Computed values

Q: What does rev-vdW-DF2 give for CH<sub>2</sub>NH* dissociation to CHNH* and H* on Mo/Si-terminated t-MoSi<sub>2</sub>(110) (remark: this method missed its lab check)?
A: The activation barrier from the adsorbed reactant is 0.62 eV and the energy of the transition state relative to the gas-phase reactant is -1.54 eV.

Q: What does optB88-vdW//rev-vdW-DF2 give for the dissociation of adsorbed HCHO into adsorbed CH<sub>2</sub> and O on Mo(321) (remark: the same calculation in rev-vdW-DF2 missed its lab check)?
A: The activation barrier from the adsorbed reactant is 0.24 eV and the energy of the transition state relative to the gas-phase reactant is -2.22 eV.

Q: What does rev-vdW-DF2 give for the surface reaction cyclo[CH(SiI<sub>3</sub>)CHCHCHCH]* → (C5H5)* + SiI<sub>3</sub>* over the Si-terminated (10-12) plane of NbSi<sub>2</sub> (remark: this method missed its lab check)?
A: The activation barrier from the adsorbed reactant is 0.78 eV and the energy of the transition state relative to the gas-phase reactant is -0.80 eV.

Q: What does r²SCAN+rVV10//rev-vdW-DF2 give for the reaction CH3CN* → CH2CN* + H* on Cu(111) (remark: the same calculation in rev-vdW-DF2 missed its lab check)?
A: The activation barrier from the adsorbed reactant is 1.24 eV and the energy of the transition state relative to the gas-phase reactant is 0.59 eV.

Q: What does optB88-vdW//rev-vdW-DF2 give for CH<sub>2</sub>N(CH<sub>2</sub>)NH<sub>2</sub>* → CH<sub>2</sub>NCH<sub>2</sub>* + NH<sub>2</sub>* on Ir(111) (remark: the same calculation in rev-vdW-DF2 missed its lab check)?
A: The activation barrier from the adsorbed reactant is 1.11 eV.

Q: What does optB88-vdW//rev-vdW-DF2 give for the dissociation of adsorbed RuO<sub>3</sub> into adsorbed RuO<sub>2</sub> and O on Ru(10-11) (remark: the same calculation in rev-vdW-DF2 missed its lab check)?
A: The activation barrier from the adsorbed reactant is 0.10 eV and the energy of the transition state relative to the gas-phase reactant is -5.47 eV.

Task: estimate the RPBE//rev-vdW-DF2 result for the reaction cyclo[C(CH2CH3)(SiI)CHCHCHCH]* → cyclo[C(CH2CH3)(Si)CHCHCHCH]* + I* on Ni/Si-terminated NiSi(111) (remark: the saddle has no imaginary mode on a rigid slab; the surface itself rearranges; the barrier may be too low, as DFT didn't follow the whole path).
Answer: activation barrier from the adsorbed reactant 0.13 eV

Task: estimate the optB88-vdW//rev-vdW-DF2 result for the reaction cyclo[C(CH2CH3)CH2CH2CHCH]* → EtCpH* + H* on Rh(211) (EtCpH: 1-ethylcyclopentadiene) (remark: the same calculation in rev-vdW-DF2 missed its lab check).
Answer: activation barrier from the adsorbed reactant 0.26 eV

Task: estimate the rev-vdW-DF2 result for the elementary step Al(CH<sub>3</sub>)Cl<sub>2</sub>* + * → Al(CH<sub>3</sub>)Cl* + Cl* on θ-CuAl<sub>2</sub>(001) with Al termination (remark: this method missed its lab check).
Answer: activation barrier from the adsorbed reactant 0.30 eV and energy of the transition state relative to the gas-phase reactant -1.34 eV

Task: estimate the rev-vdW-DF2 result for the dissociation of adsorbed CHCHC into adsorbed CHC and CH on the Si-terminated TaSi<sub>2</sub>(10-12) surface (remark: this method missed its lab check; the surface itself rearranges; a much lower path may exist).
Answer: activation barrier from the adsorbed reactant 1.85 eV

Q: What does RPBE//rev-vdW-DF2 give for *CH<sub>2</sub>CH → *CH<sub>2</sub>C + *H on the Co/Si-terminated CoSi<sub>2</sub>(110) facet?
A: The activation barrier from the adsorbed reactant is 1.31 eV.

Q: What does optB88-vdW//rev-vdW-DF2 give for the reaction SiHI* → SiI* + H* on Ru/Si-terminated CsCl-type RuSi(110) (remark: the same calculation in rev-vdW-DF2 missed its lab check)?
A: The activation barrier from the adsorbed reactant is 0.42 eV.

Q: What does rev-vdW-DF2 give for cyclo[CH(SiH<sub>2</sub>)CHCHCHCH]* -> cyclo[CH(SiH)CHCHCHCH]* + H* on Si-terminated Mo<sub>3</sub>Si(110) (remark: this method missed its lab check)?
A: The activation barrier from the adsorbed reactant is 0.40 eV.

Q: What does rev-vdW-DF2 give for the surface reaction cyclo[CCHCHCHCH](a) → CHCHCHCHC(a) on the W(110) facet (remark: this method missed its lab check)?
A: The activation barrier from the adsorbed reactant is 0.41 eV.

Q: What does r²SCAN+rVV10//rev-vdW-DF2 give for loss of one I atom from adsorbed TaI<sub>4</sub> to the surface, forming TaI<sub>3</sub>* and I*, on Al-terminated Al<sub>3</sub>Ta(110) (remark: the same calculation in rev-vdW-DF2 missed its lab check)?
A: The activation barrier from the adsorbed reactant is 0.12 eV.

Q: What does optB88-vdW//rev-vdW-DF2 give for the reaction Al(Me-amd)(CH3)* → Al(CH3)* + Me-amd* on Al-terminated RuAl(100) (Me-amd: N,N'-dimethylacetamidinate) (remark: the same calculation in rev-vdW-DF2 missed its lab check)?
A: The activation barrier from the adsorbed reactant is 0.72 eV.